Relaxed structures from a DFT study of the aqueous cleavage of the Si-O bond of Si-OH at a corner of the cage Si4O6, whose other corners bear H (a cluster model of SiO2) by F⁻; 3 further explicit waters

They can include metastable forms and fragments. Learned potentials proposed many of the starting structures.

The reactants' complex (1 F, 10 H, 10 O and 4 Si atoms, charge -1, singlet), relaxed in B3LYP-D4 in a continuum of water:
25
pbc="F F F"
O 0.976 2.059 0.452
Si 0.893 1.145 1.833
O -0.29 1.864 2.748
Si -1.789 2.07 2.066
O -1.502 2.911 0.664
Si -0.418 2.278 -0.421
O -0.975 0.747 -0.725
Si -1.235 -0.284 0.559
O -1.783 -1.714 0.16
O 0.231 -0.296 1.351
O -2.241 0.555 1.567
F -0.374 -3.039 -1.304
O 2.589 -0.587 -1.755
O 1.799 -2.531 0.164
O 0.041 -0.975 -2.952
H 2.167 1.006 2.523
H -2.753 2.709 2.949
H -0.241 3.089 -1.616
H 1.41 -1.886 0.78
H 2.449 -1.254 -1.048
H 1.751 -0.639 -2.265
H 1.03 -2.814 -0.392
H -1.21 -2.33 -0.476
H -0.114 -1.798 -2.425
H -0.411 -0.284 -2.436

An intermediate (1 F, 10 H, 10 O and 4 Si atoms, charge -1, singlet), relaxed in B3LYP-D4 in a continuum of water:
25
pbc="F F F"
O -0.523 2.578 -2.158
Si -0.233 0.947 -2.348
O 1.407 0.783 -2.079
Si 1.9 1.215 -0.556
O 1.415 2.797 -0.392
Si -0.189 3.167 -0.644
O -1.028 2.245 0.415
Si -0.697 0.606 0.669
O -1.835 -0.566 1.03
O -0.956 0.202 -1.101
O 0.987 0.355 0.502
F -0.518 0.838 2.335
O -0.867 -2.63 2.615
O -0.221 -2.594 -1.331
O 1.408 -2.464 1.004
H -0.616 0.475 -3.676
H 3.334 1.043 -0.357
H -0.459 4.595 -0.523
H 0.379 -2.661 -0.556
H -1.29 -1.881 2.132
H -0.761 -2.312 3.524
H 1.441 -1.494 0.891
H 0.68 -2.596 1.654
H -0.538 -1.67 -1.291
H -2.219 -0.977 0.241

An intermediate (1 F, 10 H, 10 O and 4 Si atoms, charge -1, singlet), relaxed in B3LYP-D4 in a continuum of water:
25
pbc="F F F"
O -1.625 -0.134 -2.348
Si -0.655 -1.487 -2.465
O 0.667 -0.966 -3.339
Si 1.534 0.261 -2.612
O 0.432 1.506 -2.472
Si -0.907 1.141 -1.545
O -0.371 0.575 -0.134
Si 0.769 -0.757 0.127
O -0.518 -1.465 1.473
O -0.135 -1.841 -0.979
O 1.906 -0.229 -1.119
F 1.745 -2.088 0.561
O 1.475 0.173 1.417
O 0.27 2.117 2.736
O -1.818 0.394 2.839
H -1.348 -2.579 -3.149
H 2.682 0.657 -3.428
H -1.813 2.285 -1.444
H -1.024 -0.767 1.992
H -1.184 -1.999 1.01
H 2.134 -0.328 1.915
H 0.124 2.855 2.125
H -1.131 1.111 2.876
H -1.972 0.137 3.761
H 0.764 1.427 2.203

An intermediate (1 F, 10 H, 10 O and 4 Si atoms, charge -1, singlet), relaxed in B3LYP-D4 in a continuum of water:
25
pbc="F F F"
O 1.929 0.587 1.163
Si 2.02 0.395 -0.488
O 3.082 -0.86 -0.705
Si 2.666 -2.284 0.058
O 2.652 -1.89 1.679
Si 1.538 -0.734 2.097
O 0.091 -1.258 1.528
Si -0.199 -1.434 -0.13
O -1.723 -0.466 0.134
O 0.545 -0.161 -0.946
O 1.119 -2.569 -0.347
F -1.168 -2.451 -0.961
O -2.191 2.859 -0.992
O -1.411 1.849 1.193
O -2.791 0.597 -1.915
H 2.426 1.613 -1.177
H 3.6 -3.365 -0.24
H 1.534 -0.434 3.523
H -2.213 -0.149 -0.718
H -1.469 3.245 -1.509
H -1.564 0.404 0.656
H -0.475 2.05 1.341
H -1.676 2.334 0.299
H -2.564 1.579 -1.583
H -3.757 0.541 -1.962

The products' complex (1 F, 10 H, 10 O and 4 Si atoms, charge -1, singlet), relaxed in B3LYP-D4 in a continuum of water:
25
pbc="F F F"
O 1.661 3.021 -0.391
Si 0.192 3.49 0.22
O -0.924 2.745 -0.756
Si -0.841 1.102 -0.952
O 0.715 0.814 -1.459
Si 1.977 1.403 -0.552
O 1.714 0.775 0.967
Si 0.251 1.054 1.648
O 0.756 -2.327 1.633
O 0.073 2.686 1.674
O -0.881 0.498 0.602
F 0.106 0.447 3.091
O -0.595 -2.94 -0.519
O 0.687 -1.972 -2.587
O -2.728 -1.869 0.573
H 0.022 4.929 0.331
H -1.862 0.544 -1.822
H 3.29 1.096 -1.095
H 0.23 -2.587 0.802
H 0.189 -2.355 -1.787
H -0.674 -3.901 -0.606
H 0.093 -2.277 2.336
H 0.851 -1.047 -2.347
H -1.93 -2.315 0.132
H -2.369 -1.015 0.863

An intermediate (1 F, 10 H, 10 O and 4 Si atoms, charge -1, singlet), relaxed in B3LYP-D4 in a continuum of water:
25
pbc="F F F"
O 0.004 -2.8 -2.16
Si -1.361 -2.197 -1.413
O -1.156 -2.597 0.194
Si 0.195 -1.91 0.891
O 1.469 -2.528 0.007
Si 1.436 -2.138 -1.615
O 1.303 -0.533 -1.726
Si 0.049 0.469 -0.987
O 1.132 1.684 -0.371
O -1.294 -0.589 -1.523
O 0.133 -0.327 0.596
F -0.163 1.386 -2.409
O -1.221 2.088 2.344
O -1.442 1.567 -0.246
O 1.479 2.262 2.186
H -2.577 -2.8 -1.959
H 0.305 -2.267 2.305
H 2.585 -2.705 -2.321
H 1.246 2.421 -0.985
H -1.583 2.954 2.584
H -1.375 1.764 0.738
H 1.408 2.018 1.217
H -2.271 1.076 -0.372
H 1.935 1.516 2.603
H -0.235 2.183 2.422
